gaseous WF4(NH2)⁻ (triplet, anion of: amidotetrafluorotungsten) was studied in ωB97X-D3(BJ), where its net atomic charge of tungsten in the Hirshfeld scheme equals 0.51 e, its least positive Hirshfeld partial charge among the fluorine atoms equals -0.38 e, its max. Hirshfeld charge on one F atom equals -0.29 e, its net Hirshfeld charge on the amido (NH2) group equals -0.15 e, its Hirshfeld spin population on the W atom equals 1.63 and its min. Hirshfeld spin on one F atom equals 0.05. Within LAK on r2SCAN geometries, an O atom (bonded to 2 In, 1 Ga and 1 Zn; 2.63 Å from the defect) at an O vacancy holding one H (charge +1; as H on metal; the missing O was bonded to 2 In and 2 Zn; nearest metals In at 2.0 Å, Zn at 2.2 Å, In at 2.2 Å, Zn at 2.3 Å and Ga at 3.4 Å) in amorphous InGaZnO4 of low density (5.24 g/cm³) (remark: such values missed their lab check; a learned potential made the glass) is found to have a nuclear quadrupole coupling constant C_Q of ¹⁷O of 2.23 MHz. A pair made of gallium at the silicon position and nitrogen at the oxygen position (Ga_Si–N_O) in α-quartz SiO₂ (charge 0, spin 1, about C1 symmetry, nucleus: N with 1 Si at 1.77 Å and 1 Ga at 2.00 Å, part of the defect and with the most spin) was studied in HSE06, where its a_iso(¹⁴N) equals 24.4 MHz, its ¹⁴N dipolar HFCC A_dip (A∥ = A_iso + 2A_dip) equals -22.1 MHz, its C_Q(¹⁴N) equals -5.02 MHz, its quadrupole asymmetry parameter equals 0.03, its spin density integrated over the atom's Voronoi cell equals 1.819 electrons and its s-projected spin magnetization within the atom's PAW sphere equals 0.041 electrons. C₂H₄* → CH₂CH* + H* on Rh(111) already carrying 4.0 × 10¹⁴ CH/cm² (in-plane cell area 1.01 nm²) was studied in harmonic transition-state theory on r2SCAN+rVV10//rev-vdW-DF2 (remark: the same calculation in rev-vdW-DF2 missed its lab check on clean surfaces' barriers; any barrier to entering the layer is left out; the slab's lower magnetic state isn't used), where its decadic logarithm of the reactive sticking coefficient at 300 °C in the absence of blocking by the layer equals 0.0. The reaction Ge-H* + BuSH → Ge-SBu* + H2 (BuSH = butanethiol) on Ge(100)-(2×1) with H-Ge-Ge-H surface dimers (one H per dimer atom) (supercell area 1.28 nm², p_gas = 10 Pa) was studied in transition-state theory on ωB97M-V//r2SCAN+rVV10 (remark: not checked against measurements), where its log10 of the first-order rate constant for desorption of the gaseous product in s⁻¹ at 250 °C equals 12.7. Within r2SCAN+rVV10, WS₂ with 4 layers stacked AbA, CaC, AcA, CaC from the bottom up (stacking written from the bottom layer up, anion sites capitalized) (remark: not checked against measurements) is found to have an electrostatic potential offset of layer 2 relative to layer 1 (averaged over each layer's atoms, layers labelled from the bottom) of 60.5 mV, a net electron transfer from layer 1 to the overlying layer 2 of -1.70 ×10¹² cm⁻², an electrostatic potential offset of layer 3 relative to layer 2 (averaged over each layer's atoms, layers labelled from the bottom) of -0.2 mV, a net electron transfer from layer 2 to the overlying layer 3 of 0.03 ×10¹² cm⁻², an electrostatic potential offset of layer 4 relative to layer 3 (averaged over each layer's atoms, layers labelled from the bottom) of -6.9 mV and a net electron transfer from layer 3 to the overlying layer 4 of 0.06 ×10¹² cm⁻². Within r2SCAN+rVV10//rev-vdW-DF2, the reaction CH3N* → CH3* + N* on Si-terminated Mo5Si3(110) (remark: not checked against measurements) is found to have a reaction energy with each species adsorbed separately of 0.11 eV. Ru(CH3C(O)CHC(CH2)O)(acac)(CO)2 adsorbed on Ru(0001) precovered with 15.7 Si per nm² (1.59 nm² cell, acac: acetylacetonate) was studied in rev-vdW-DF2 (remark: this method missed its lab check on clean surfaces; an adsorbed state may be short-lived; the search may have missed a lower arrangement of the layer), where its E_form using solid Ru and CH₄, H₂O and H₂ gases as references equals 11.60 eV and its change in E_ads with respect to the pristine surface (positive = less strongly bound) equals 1.09 eV. A random distribution of silicon vacancies in nickel silicide (NiSi₂) (Fm3̄m, #225) (concentration 9% on the silicon sublattice, 5.8 per 100 sites overall) was studied in r2SCAN on PBEsol geometries, where its approximate Ni share of the projected DOS at the Fermi level equals 68 % and its approximate Si share of the projected DOS at the Fermi level equals 32 %. intermetallic PdBe₅ (F4̄3m, #216) (r2SCAN-relaxed structure) was studied in LAK, where its ballistic conductance per unit area across the (001) plane equals 0.336 ×10¹⁵ S/m², its ballistic conductance per unit area across the (110) plane equals 0.325 ×10¹⁵ S/m² and its ballistic conductance per unit area across the (111) plane equals 0.324 ×10¹⁵ S/m². An interstitial aluminum atom (Alᵢ) in ferroelectric LiTaO₃ was studied in r2SCAN (remark: a lower state may be missing), where its unpaired-spin count for q = +2 equals 1. Si substituting for S in free-standing monolayer 1T-SnS₂ was studied in HSE06 (remark: the same atoms are lower as another defect; such sites, shapes and spins missed their lab check), where its total magnetic moment (spin only) in charge state -2 equals 0.0 Bohr magnetons, its nearest-neighbour Si–Sn distance in charge state -2 equals 2.64 Å and its Si Bader charge, charge state -2 equals 0.06 e. Within r2SCAN+rVV10, bis(cyclopentadienyl)ruthenium adsorbed on Si(100)-(2×1) with H-Si-Si-H surface dimers (one H per dimer atom) (A = 1.18 nm² per cell) is found to have a closest approach of the molecule's Ru to any surface H atom of 3.23 Å. Within harmonic transition-state theory on optB88-vdW//rev-vdW-DF2, the reaction MoOCl4* → MoOCl3* + Cl* on Mo(110) precovered with 5.3 Cl per nm² (1.12 nm² cell) (remark: the same calculation in rev-vdW-DF2 missed its lab check on clean surfaces' barriers; the layer rearranges into a higher form than its reference, and a lower one may exist) is found to have a decadic logarithm of the reactive sticking coefficient at 300 °C in the absence of blocking by the layer of 0.0. Within r2SCAN on r2SCAN+rVV10 geometries, a Si atom (in SiH; bonded to H, and to 3 Ir of the surface) of the adsorbed product of the step SiH2Cl* → SiH2* + Cl* (earlier: SiH2Cl2 dissociates at its bond to Cl) on bare (111)-oriented iridium surface (surface coverage 0.98 nm⁻²) (remark: one H had left the Si atom beforehand, which the equation doesn't show; the product may have lower forms) is found to have an atoms-in-molecules (AIM) charge on Si in the ground state of 1.93 e, a q_Bader(Si) with the core hole (hole charge included) of 0.56 e and a number of electrons gained by the adsorbate on core-hole formation from Bader analysis, which overestimates the charge transfer of 2.04. An ordered monolayer of the thiol C6H5F9S (R-SH → RS* + H*, R = 1H,1H,2H,2H-perfluorohexyl, H* on a surface anion) on alpha-phase Al₂O₃ with a clean exposed (0001) plane (packing density 2.56 molecules/nm², 1 per supercell) was studied in r2SCAN+rVV10 on rev-vdW-DF2 geometries (remark: this kind of calculation missed its lab check; such changes were mostly too negative), where its work function change upon coating (vacuum level shift, no band bending) equals 0.22 eV.